First-principles data

[PBEsol] TiSiC2 [R3m, rhombohedral], on the lattice of ZrSiC2: mean distance to the closest neighbouring atom = 2.013 Å, mean distance between the titanium site and the 4 closest atoms = 2.095 Å
[PBEsol] CdMgTe2 [Pmmm], on the lattice of CdMnTe2: mean distance to the closest neighbouring atom = 2.923 Å, mean distance between the magnesium site and the 6 closest atoms = 2.930 Å
[LDA] α-Ta5Si3 [I4/mcm, tetragonal], +1% biaxial strain in the (001) plane, other dimensions held: mean distance to the closest neighbouring atom = 2.558 Å, distance from silicon to the closest atom in its first coordination shell = 2.413 Å, maximum distance from Si to its first-shell neighbors = 2.939 Å
[PBEsol] La4FeRu3Si4 [I-42m, tetragonal], on the lattice of La4Mn3FeSi4: mean distance to the closest neighbouring atom = 2.572 Å, mean distance between the ruthenium site and the 4 closest atoms = 2.377 Å